Ti₆CuGa₂ in P6̄2m, hexagonal, (101̄0) surface plane, 6.3 Å film; DFT (PBEsol); WF 4.21 eV
La₆PS₅ in C2/m, monoclinic, (010) surface plane, 12.4 Å film; hybrid DFT (HSE06); WF 2.06 eV